Calculated properties

gaseous furan was studied in r2SCAN-D4//ωB97X-D3(BJ), where its adiabatic ionization energy equals 8.59 eV.
gaseous CFBr2 (name: dibromofluoromethyl radical) was studied in r2SCAN-D4//ωB97X-D3(BJ), where its adiabatic ionization energy equals 8.03 eV.
Within B2GP-PLYP-D3(BJ)//ωB97X-D3(BJ), gaseous PtCl (name: platinum monochloride) (remark: not checked against measurements; includes a large, rough spin-orbit shift) is found to have an adiabatic ionization energy of 9.54 eV, a vertical electron affinity of 2.37 eV, an adiabatic electron affinity of 2.37 eV and an anion vertical detachment energy of 2.38 eV.
Within r2SCAN-D4//ωB97X-D3(BJ), gaseous SiFBr2I (name: dibromofluoroiodosilane) is found to have an adiabatic ionization energy of 9.70 eV.
Within r2SCAN-D4//ωB97X-D3(BJ), gaseous TeOF3 (name: trifluorooxotellurium) (remark: not checked against measurements; a ground state's spin is unsure) is found to have an adiabatic ionization energy of 11.15 eV.
Within CCSD(T)//ωB97X-D3(BJ), gaseous SiMe3(NEt2) (name: (diethylamino)trimethylsilane) (remark: not checked against measurements) is found to have an adiabatic ionization energy of 7.47 eV.
Within r2SCAN-D4//ωB97X-D3(BJ), gaseous MeNHNH2 (name: methylhydrazine) is found to have an adiabatic ionization energy of 7.29 eV.
Within CCSD(T)//ωB97X-D3(BJ), gaseous LaI2 (name: lanthanum diiodide) (remark: not checked against measurements) is found to have an adiabatic ionization energy of 5.93 eV and an adiabatic electron affinity of 1.68 eV.
Within ωB97M-V//ωB97X-D3(BJ), gaseous GaCl2(NEtMe) (name: dichloro(ethylmethylamido)gallium) (remark: not checked against measurements) is found to have an adiabatic ionization energy of 8.25 eV, an adiabatic electron affinity of 1.19 eV and an anion vertical detachment energy of 2.37 eV.
gaseous P (name: phosphorus atom) was studied in ωB97M-V//ωB97X-D3(BJ) (remark: not checked against measurements), where its adiabatic ionization energy equals 10.25 eV.
Within PBE0-D3(BJ)//ωB97X-D3(BJ), gaseous IrS3 (name: iridium trisulfide) (remark: not checked against measurements; lacks the spin-orbit correction) is found to have an adiabatic ionization energy (the cation is rearranged) of 9.02 eV.
Within CCSD(T)//ωB97X-D3(BJ), gaseous AlMe(NH2)2 (name: diamido(methyl)aluminium) (remark: not checked against measurements) is found to have an adiabatic ionization energy of 9.02 eV.
gaseous CHFI2 (name: fluorodiiodomethane) was studied in PBE0-D3(BJ)//ωB97X-D3(BJ) (remark: not checked against measurements), where its adiabatic ionization energy (the cation is rearranged) equals 9.11 eV, its vertical electron affinity equals 0.50 eV, its adiabatic electron affinity equals 1.34 eV and its anion vertical detachment energy equals 2.58 eV.
Within PBE0-D3(BJ)//ωB97X-D3(BJ), gaseous CHCl=CHCl (name: (Z)-1,2-dichloroethylene) (remark: the ion is twisted about the double bond) is found to have an adiabatic ionization energy of 9.28 eV.
Within r2SCAN-D4//ωB97X-D3(BJ), gaseous CH2F (name: fluoromethyl radical) is found to have an adiabatic ionization energy of 9.26 eV.
Within ωB97M-V//ωB97X-D3(BJ), gaseous AlH(tBu) (name: (tert-butyl)hydridoaluminium) is found to have an adiabatic ionization energy of 6.26 eV.